Zr4IrPdP2 (Pm, No. 6) by PBEsol → formation energy -1.09 eV/atom
Pt6NiBi (P4/mmm, No. 123) by PBEsol → formation energy -0.01 eV/atom
mercury(II) telluride (F-43m, No. 216) by PET-OMAD-S (machine-learned potential) → formation energy -0.13 eV/atom; vs lab value: formation enthalpy = -33.9 kJ/mol (298 K)
Hf2CN (C2/m, No. 12) by r2SCAN → formation energy -1.66 eV/atom
GdAgO2 (P63/mmc, No. 194) by SevenNet-l3i5 (machine-learned potential) → formation energy -2.22 eV/atom
CdCoO2 (P4/mmm, No. 123) by LDA (remark: doubtful: it includes the strain energy of another functional's geometry) → formation energy -0.72 eV/atom
SrNiGe2 (Cmcm, No. 63) by r2SCAN → formation energy -0.56 eV/atom
Ag5Cu3 (P2/m, No. 10) by MACE-MPA-0 (machine-learned potential) → formation energy 0.07 eV/atom